Computed values

Calculations on rhombohedral BaAl2Sb2O7 (#155) with HSE06 yield a calculated minimum direct band gap of 4.73 eV.
With r²SCAN+rVV10, we obtain for the (10-14) surface plane of hexagonal CaZrNi2As2 (#194) (spin-restricted) a specific surface energy of 1.42 J/m2.
With r2SCAN, we obtain for the (211) surface plane of tetragonal Hf2Ni2Pd (#127) (spin-restricted) a specific surface energy of 2.00 J/m2.
Calculations on Rb24Pb7SnF48 (P1) (no spin) with r2SCAN yield a density ρ of 4.61 g/cm3 and a cohesive energy of the solid of 3.79 eV per atom.